DFT results

## AlInGa4N6 in Cmm2
rVV10 results
volume: 11.6 A^3/atom

## MnTe2 in Pa-3, (001) surface, 12.8 Å film
DFT (LDA) results
calculated VBM–CBM gap: 0.00 eV

## AgAl in P2/m, Pd substituting for Ag (next to 10 Ag and 2 Al), 1 of 16 replaced
PET-MAD-S 1.6 (machine-learned potential) results
energy of substitution: -0.66 eV

## zinc-blende GaSb in F-43m
DFT-PBEsol results
heat of formation: -0.12 eV per atom
measured: formation enthalpy -0.228 eV/atom (zincblende, 298 K)